{"compound": "La migration along the Σ5 (210)[001] symmetric tilt grain boundary in fcc Rh", "method": "r²SCAN", "remark": "this method missed its lab check", "energy penalty for substitutional occupancy by La relative to its most stable state there [eV]": 1.27, "E(La_Rh + V_Rh pair) − E(most stable La state there) [eV]": 0.00, "relative stability of the La interstitial/interstitialcy (energy above the lowest-energy La state there) [eV]": 2.19}